DFT results

formula  symmetry  functional  remark  calculated band gap [eV]
rhombohedral Ag₆PdF₁₂  R3̄  r2SCAN  -  0.0
NaCoZr2F11  C2/m  r²SCAN+U  -  4.0
beta-beryllium diiodide  -  r²SCAN+rVV10  -  4.4
orthorhombic BaYCuTe₃  Cmcm  r²SCAN+rVV10  -  0.8
tetragonal Mg₃MnTe₄  P4̄m2  r²SCAN+rVV10  -  2.6
monoclinic Eu₂(CN₂)Cl₂  C2/m  r2SCAN  -  1.1
orthorhombic Ca₂Al₂O₅ (C2A)  Fmmm  r2SCAN  -  4.2
orthorhombic BaNdFe₂O₅  Pmma  r²SCAN+U  4f levels left out  1.2
orthorhombic NaNb₃O₈ (sodium triniobate)  Ibam  r2SCAN  -  2.8
tetragonal Ba₂ErCu₃O₆  P4/mmm  r2SCAN  4f levels left out  0.2
hexagonal TiCrP  P6̄2m  r2SCAN  -  0.0
tetragonal Na₃OsH₇  P4₂/mnm  r2SCAN  -  3.0